1. V_O defect in the interface region of a-Al2O3 on a-In3GaZn2O8, distance to interface 1 = 0.4 Å, in a-Al2O3, Al coordination number 3: HSE06 (remark: one site in one model; this method missed its lab check) a_iso (27Al, atom with the most spin, q = +1) 564.9 MHz